Task: estimate the r2SCAN with HSE06 band edges result for a sulfur monovacancy in ordered Hg0.5Zn0.5S (Cm) (2a site, fractional coordinates 0.44, 0, 0.78, growth limit where the defect forms most readily).
Answer: formation energy with Fermi level at valence band top (charge +2) -0.39 eV, formation energy with Fermi level at valence band top (charge 0) 1.16 eV, formation energy with Fermi level at valence band top (charge -1) 3.23 eV and formation energy with Fermi level at valence band top (charge -2) 4.60 eV

Q: What does HSE06 hybrid DFT give for the complex formed by a boron-on-silicon substitution and a silicon monovacancy in zinc blende Si0.5Ge0.5 (ordered alloy) (remark: B_Si–v_Si(-3) can rearrange into a lower defect; B_Si–v_Si can rearrange into a lower defect; shallow levels aren't counted)?
A: The lowest stable charge is -3 e.